Simulation summary

Task: estimate the HSE06 result for Sc2GeS (I-42d).
Answer: mean electron effective mass 1.23 electron masses

Q: What does LDA give for Ca2PCl (R-3m)?
A: The mean electron effective mass is 0.41 electron masses.

Q: What does r2SCAN give for KMgAgTe2 (I-4m2, tetragonal)?
A: The mean electron effective mass is 0.19 electron masses.

Q: What does PBEsol give for CuAl2PS2 (I-4m2, tetragonal)?
A: The mean electron effective mass is 0.36 electron masses.

Q: What does LDA+U give for LaInCu2O4 (P-3m1, trigonal)?
A: The mean electron effective mass is 0.45 electron masses.

Q: What does r2SCAN give for GaPSSe3 (P1, triclinic)?
A: The mean electron effective mass is 0.79 electron masses.

Q: What does PBEsol give for Cs2Na2OIBr (I4mm, tetragonal)?
A: The mean electron effective mass is 0.31 electron masses.

Q: What does WC+SOC give for BaCaPCl (R3m, rhombohedral)?
A: The mean electron effective mass is 0.50 electron masses.

Task: estimate the r2SCAN+D3(BJ)-ATM result for KZrSbO5 (C2/c, monoclinic).
Answer: mean electron effective mass 0.52 electron masses

Task: estimate the r2SCAN result for RbAgF2 (R-3m).
Answer: mean electron effective mass 1.00 electron masses

Task: estimate the PBEsol result for Ga5AlP4As2 (P3m1, trigonal).
Answer: mean electron effective mass 0.22 electron masses

Q: What does LDA give for InAl4As4Sb (R3m, rhombohedral)?
A: The mean electron effective mass is 0.08 electron masses.

Task: estimate the r2SCAN result for LiCa2AsO (P4/mmm, tetragonal).
Answer: mean electron effective mass 0.24 electron masses

Task: estimate the HISS result for Na2MoO2Te2 (C2/c, monoclinic).
Answer: mean electron effective mass 2.48 electron masses

Q: What does PBEsol give for LiLa2AuO2Se2 (P-4m2, tetragonal)?
A: The mean electron effective mass is 0.25 electron masses.

Q: What does HSE06 give for SbInSe2 (Cm) (remark: doubtful)?
A: The mean electron effective mass is 0.24 electron masses.

Task: estimate the r2SCAN result for Ca4H5F3 (P-43m, cubic).
Answer: mean electron effective mass 1.35 electron masses

Task: estimate the r2SCAN result for K4ZnSb2 (R-3m, rhombohedral).
Answer: mean electron effective mass 0.25 electron masses

Q: What does BEEF-vdW give for Pb2Sn2HgTe5 (Cm, monoclinic)?
A: The mean electron effective mass is 0.11 electron masses.

Q: What does r2SCAN give for Na2LiH3I2ClBr3 (P1, triclinic)?
A: The mean electron effective mass is 0.42 electron masses.

Task: estimate the TASK result for Li2Al2SSe3 (C2, monoclinic).
Answer: mean electron effective mass 0.41 electron masses

Task: estimate the r2SCAN result for SrLiSF (P4/nmm, tetragonal).
Answer: mean electron effective mass 0.56 electron masses

Task: estimate the SCAN+rVV10 result for Al3Ga2P3Se3 (Pmm2, orthorhombic).
Answer: mean electron effective mass 0.40 electron masses

Task: estimate the r2SCAN+D3(BJ)-ATM result for Ba2Sc2Ag2Te5Se (Amm2, orthorhombic).
Answer: mean electron effective mass 0.63 electron masses

Q: What does MS-PBEl give for Mg2Zn2CdO5 (Cm)?
A: The mean electron effective mass is 0.24 electron masses.

Q: What does TPSS give for Ca2MgPAs (Cmc21, orthorhombic)?
A: The mean electron effective mass is 0.36 electron masses.

Q: What does vdW-DF3-opt2 give for Ga2Al2As2PSb (P2, monoclinic)?
A: The mean electron effective mass is 0.08 electron masses.

Task: estimate the r2SCAN result for Sr2SbBr (R-3m) (remark: doubtful).
Answer: mean electron effective mass 0.30 electron masses

Q: What does PBEsol give for ZnTlInSnP4 (I-4) (remark: doubtful: the gap is so narrow that the bands may be inverted)?
A: The mean electron effective mass is 0.03 electron masses.

Task: estimate the PBEsol result for Sr6SiO8 (Fm-3m, cubic).
Answer: mean electron effective mass 0.42 electron masses

Task: estimate the LDA result for AlNbO4 (I41md, tetragonal).
Answer: mean electron effective mass 1.68 electron masses

Q: What does r2SCAN give for ordered Sr0.5Ca0.5O (P4/nmm, tetragonal) ((2,2) superlattice) (remark: doubtful)?
A: The mean electron effective mass is 0.54 electron masses.